Simulation summary

compound; space group; system; method; remark; result
reaction Rh(hfac)(CO)2* + O* → Rh(CO)2* + CF3C(O)2CHC(CF3)O* on Rh(211) precovered with 5.6 O per nm²; -; 1.78 nm² cell, hfac: hexafluoroacetylacetonate; harmonic transition-state theory on rev-vdW-DF2; "this method missed its lab check on clean surfaces' barriers; the layer rearranges into a higher form than its reference, and a lower one may exist; the barrier may be too low, as DFT didn't follow the whole path; DFT didn't follow the whole path; may be too fast, as any rise to the separated fragments isn't counted"; "log10 of the forward rate constant in s⁻¹ at 200 °C, per site at unit coverages 0.4; log10 of the forward rate constant in s⁻¹ at 300 °C, per site at unit coverages 2.4; log10 of the forward rate constant in s⁻¹ at 400 °C, per site at unit coverages 3.9"
hafnium zirconate (HfZrO4); Pc; Sc_{Hf}–Sr_{Hf} pair, ordered alloy, ground-state structure in each charge state; r²SCAN; "the pair may not be bound; not checked against measurements"; "lowest diagonal component of the elastic dipole tensor in its principal axes, for charge state -3 and a Fermi level at the valence band edge (positive if it swells the crystal) 14.1 eV; intermediate principal double-force moment of the defect (elastic dipole, positive = expansive), charge -3, Fermi level at the top of the valence band 24.4 eV; highest principal component of the elastic dipole tensor, P_max (charge state -3, Fermi level at the valence band maximum, positive for expansion of the host) 30.4 eV"
α-AlF3(01-12) with one added AlF3 unit; -; reaction Al(CH3COO)* + 2 F* → AlF2(CH3COO)(g) at the added Al atom (originally bonded to 5 F), 1.92 nm² cell; ωB97M-V//r2SCAN+rVV10; "not checked against measurements; a state may be metastable"; energy to desorb the etch product 3.36 eV
ZrSiO4; I41/amd; La on Zr's site next to N on O's site, charge 0, spin 1, about Cs symmetry, nucleus: Si with 3 O at 1.58 to 1.60 Å and 1 N at 1.79 Å, 1.79 Å from the atom with the most spin; HSE; "the ground state is unsure; the isotropic part lacks core polarization"; "eigenvalue of A(²⁹Si) closest to zero 23.8 MHz; ²⁹Si principal hyperfine coupling constant (intermediate in magnitude) 24.8 MHz; largest-magnitude principal value of the ²⁹Si hyperfine tensor 24.9 MHz"